{"compound": "the reaction Co(iPr-amd)2(g) + 9/5 SiH(CH3)3(g) → Co(s) + 9/5 Si(CH3)3(N(C(CH3)(NCH(CH3)2))(CH(CH3)2))(g) + 2/5 HCN(g) + 6/5 CH4(g)", "system": "iPr-amd: N,N'-diisopropylacetamidinate", "method": "optB88-vdW//rev-vdW-DF2", "remark": "this method missed its lab check, putting depositions too far uphill", "ZPE-uncorrected reaction energy (electronic energies only) [eV]": -2.07, "reaction free energy ΔG(T = 200 °C, p_i = 1 bar for each gas) [eV]": -2.33, "reaction free energy ΔG(T = 300 °C, p_i = 1 bar for each gas) [eV]": -2.40, "reaction free energy ΔG(T = 400 °C, p_i = 1 bar for each gas) [eV]": -2.47}
{"compound": "the reaction 1/2 [Cu(Me-amd)]2(g) + 3/2 N2O(g) → Cu(s) + CH3NC(CH3)NCO(g) + H2(g) + 3/2 N2(g) + 1/2 H2O(g)", "system": "Me-amd: N,N'-dimethylacetamidinate", "method": "optB88-vdW//rev-vdW-DF2", "remark": "this method missed its lab check, putting depositions too far uphill", "ZPE-uncorrected reaction energy (electronic energies only) [eV]": -2.83, "reaction free energy ΔG(T = 200 °C, p_i = 1 bar for each gas) [eV]": -4.61, "reaction free energy ΔG(T = 300 °C, p_i = 1 bar for each gas) [eV]": -4.92, "reaction free energy ΔG(T = 400 °C, p_i = 1 bar for each gas) [eV]": -5.23}
{"compound": "MoF5(g) + 5 Al(CH3)3(g) → Mo(s) + 5 Al(CH3)2F(g) + (5/2) C2H6(g)", "method": "optB88-vdW//rev-vdW-DF2", "remark": "this method missed its lab check, putting depositions too far uphill", "ZPE-uncorrected reaction energy (electronic energies only) [eV]": -7.97, "reaction free energy ΔG(T = 200 °C, p_i = 1 bar for each gas) [eV]": -8.26, "reaction free energy ΔG(T = 300 °C, p_i = 1 bar for each gas) [eV]": -8.36, "reaction free energy ΔG(T = 400 °C, p_i = 1 bar for each gas) [eV]": -8.45}
{"compound": "reaction HfCpCl3(g) + Si2H6(g) → HfSi(s) + cyclo[CH(SiH3)CHCHCHCH](g) + 3 HCl(g)", "method": "RPBE//rev-vdW-DF2", "remark": "this method missed its lab check, putting depositions too far uphill", "ZPE-uncorrected reaction energy (electronic energies only) [eV]": 3.73, "reaction free energy ΔG(T = 200 °C, p_i = 1 bar for each gas) [eV]": 2.55, "reaction free energy ΔG(T = 300 °C, p_i = 1 bar for each gas) [eV]": 2.32, "reaction free energy ΔG(T = 400 °C, p_i = 1 bar for each gas) [eV]": 2.09}
{"compound": "reaction Ni(tmeda)Cl2(g) + SiH(CH3)3(g) → Ni(s) + SiCl2(g) + 7/2 C2H2(g) + 2 HCN(g) + 17/2 H2(g)", "system": "tmeda: tetramethylethylenediamine", "method": "rev-vdW-DF2", "remark": "this method missed its lab check, putting depositions too far uphill", "ZPE-uncorrected reaction energy (electronic energies only) [eV]": 16.20, "reaction free energy ΔG(T = 200 °C, p_i = 1 bar for each gas) [eV]": 5.10, "reaction free energy ΔG(T = 300 °C, p_i = 1 bar for each gas) [eV]": 3.25, "reaction free energy ΔG(T = 400 °C, p_i = 1 bar for each gas) [eV]": 1.37}
{"compound": "net deposition reaction ZrI4 (g) + 4⁄3 Si3H8 (g) -> ZrSi2 (s) + 2 SiI2 (g) + 16⁄3 H2 (g)", "method": "r2SCAN+rVV10//rev-vdW-DF2", "remark": "this method missed its lab check, putting depositions too far uphill", "ZPE-uncorrected reaction energy (electronic energies only) [eV]": 3.16, "reaction free energy ΔG(T = 200 °C, p_i = 1 bar for each gas) [eV]": 0.24, "reaction free energy ΔG(T = 300 °C, p_i = 1 bar for each gas) [eV]": -0.30, "reaction free energy ΔG(T = 400 °C, p_i = 1 bar for each gas) [eV]": -0.85}
{"compound": "reaction Ni(tmeda)Cl2(g) + 2 [Al(CH3)2Cl]2(g) → NiAl(s) + 3 Al(CH3)Cl2(g) + tmeda(g) + 5 CH3(g)", "system": "tmeda: tetramethylethylenediamine", "method": "RPBE//rev-vdW-DF2", "remark": "this method missed its lab check, putting depositions too far uphill", "ZPE-uncorrected reaction energy (electronic energies only) [eV]": 7.51, "reaction free energy ΔG(T = 200 °C, p_i = 1 bar for each gas) [eV]": 2.30, "reaction free energy ΔG(T = 300 °C, p_i = 1 bar for each gas) [eV]": 1.36, "reaction free energy ΔG(T = 400 °C, p_i = 1 bar for each gas) [eV]": 0.43}
{"compound": "the reaction 1/2 Al(CH3CH(CH2)CH3)3(g) + IrCl(CO)3(g) → Ir(s) + 1/2 Al(CH3CH(CH2)CH3)Cl2(g) + CH3C(CH2)CH3(g) + 3 CO(g) + 1/2 H2(g)", "method": "optB88-vdW//rev-vdW-DF2", "remark": "this method missed its lab check, putting depositions too far uphill", "ZPE-uncorrected reaction energy (electronic energies only) [eV]": 1.52, "reaction free energy ΔG(T = 200 °C, p_i = 1 bar for each gas) [eV]": -1.15, "reaction free energy ΔG(T = 300 °C, p_i = 1 bar for each gas) [eV]": -1.64, "reaction free energy ΔG(T = 400 °C, p_i = 1 bar for each gas) [eV]": -2.13}
{"compound": "the reaction CoH(PF3)4(g) + 2 SiH2Cl2(g) → CoSi2(s) + 4 PF3(g) + 1/2 H2(g) + 4 HCl(g)", "method": "r2SCAN+rVV10//rev-vdW-DF2", "remark": "this method missed its lab check, putting depositions too far uphill", "ZPE-uncorrected reaction energy (electronic energies only) [eV]": 4.55, "reaction free energy ΔG(T = 200 °C, p_i = 1 bar for each gas) [eV]": 0.49, "reaction free energy ΔG(T = 300 °C, p_i = 1 bar for each gas) [eV]": -0.29, "reaction free energy ΔG(T = 400 °C, p_i = 1 bar for each gas) [eV]": -1.05}
{"compound": "the reaction Rh(Me-amd)(CO)2(g) + O2(g) → Rh(s) + CH3NC(CH3)NCH2(g) + 2 CO2(g) + 1/2 H2(g)", "system": "Me-amd: N,N'-dimethylacetamidinate", "method": "rev-vdW-DF2", "remark": "this method missed its lab check, putting depositions too far uphill", "ZPE-uncorrected reaction energy (electronic energies only) [eV]": -3.90, "reaction free energy ΔG(T = 200 °C, p_i = 1 bar for each gas) [eV]": -4.80, "reaction free energy ΔG(T = 300 °C, p_i = 1 bar for each gas) [eV]": -4.96, "reaction free energy ΔG(T = 400 °C, p_i = 1 bar for each gas) [eV]": -5.12}
{"compound": "conversion of one WCl6(g) with 3 CH3CH2OH(g) to W(s), releasing 3 CH3CHO(g) and 6 HCl(g)", "method": "r2SCAN+rVV10//rev-vdW-DF2", "remark": "this method missed its lab check, putting depositions too far uphill", "ZPE-uncorrected reaction energy (electronic energies only) [eV]": 4.23, "reaction free energy ΔG(T = 200 °C, p_i = 1 bar for each gas) [eV]": -0.07, "reaction free energy ΔG(T = 300 °C, p_i = 1 bar for each gas) [eV]": -0.80, "reaction free energy ΔG(T = 400 °C, p_i = 1 bar for each gas) [eV]": -1.53}
{"compound": "reaction ScCp2Cl(g) + 5/14 Si3H8(g) → ScSi(s) + 2 CpH(g) + 1/14 SiCl2(g) + 6/7 HCl(g)", "method": "RPBE//rev-vdW-DF2", "remark": "this method missed its lab check, putting depositions too far uphill", "ZPE-uncorrected reaction energy (electronic energies only) [eV]": 2.16, "reaction free energy ΔG(T = 200 °C, p_i = 1 bar for each gas) [eV]": 1.21, "reaction free energy ΔG(T = 300 °C, p_i = 1 bar for each gas) [eV]": 1.01, "reaction free energy ΔG(T = 400 °C, p_i = 1 bar for each gas) [eV]": 0.82}
{"compound": "reaction MoBr4(g) + 3/2 Si2H6(g) → MoSi2(s) + SiBr4(g) + 9/2 H2(g)", "method": "r2SCAN+rVV10//rev-vdW-DF2", "remark": "this method missed its lab check, putting depositions too far uphill", "ZPE-uncorrected reaction energy (electronic energies only) [eV]": -3.94, "reaction free energy ΔG(T = 200 °C, p_i = 1 bar for each gas) [eV]": -5.19, "reaction free energy ΔG(T = 300 °C, p_i = 1 bar for each gas) [eV]": -5.42, "reaction free energy ΔG(T = 400 °C, p_i = 1 bar for each gas) [eV]": -5.65}
{"compound": "reaction 2 Ni(CH2CHCH2)Cp(g) + 2 SiH3Cl(g) → Ni2Si(s) + 2 CpH(g) + 2 CH3CHCH2(g) + SiCl2(g) + H2(g)", "method": "rev-vdW-DF2", "remark": "this method missed its lab check, putting depositions too far uphill", "ZPE-uncorrected reaction energy (electronic energies only) [eV]": -2.47, "reaction free energy ΔG(T = 200 °C, p_i = 1 bar for each gas) [eV]": -3.78, "reaction free energy ΔG(T = 300 °C, p_i = 1 bar for each gas) [eV]": -4.09, "reaction free energy ΔG(T = 400 °C, p_i = 1 bar for each gas) [eV]": -4.39}
{"compound": "reaction Co(iPr-dad)2(g) + SiH3N(CH3)2(g) → CoSi(s) + iPr-dad(g) + CH3CH(CH3)NCCHNC(CH3)CH3(g) + CH3NCH2(g) + 3 H2(g)", "system": "iPr-dad: 1,4-diisopropyl-1,4-diazabutadiene", "method": "optB88-vdW//rev-vdW-DF2", "remark": "this method missed its lab check, putting depositions too far uphill", "ZPE-uncorrected reaction energy (electronic energies only) [eV]": 2.60, "reaction free energy ΔG(T = 200 °C, p_i = 1 bar for each gas) [eV]": -0.75, "reaction free energy ΔG(T = 300 °C, p_i = 1 bar for each gas) [eV]": -1.34, "reaction free energy ΔG(T = 400 °C, p_i = 1 bar for each gas) [eV]": -1.93}
{"compound": "reaction TiI4(g) + 10 SiH2I2(g) → TiSi2(s) + 8 SiHI3(g) + 6 H2(g), per TiI4 consumed", "method": "optB88-vdW//rev-vdW-DF2", "remark": "this method missed its lab check, putting depositions too far uphill", "ZPE-uncorrected reaction energy (electronic energies only) [eV]": 0.19, "reaction free energy ΔG(T = 200 °C, p_i = 1 bar for each gas) [eV]": -0.99, "reaction free energy ΔG(T = 300 °C, p_i = 1 bar for each gas) [eV]": -1.20, "reaction free energy ΔG(T = 400 °C, p_i = 1 bar for each gas) [eV]": -1.43}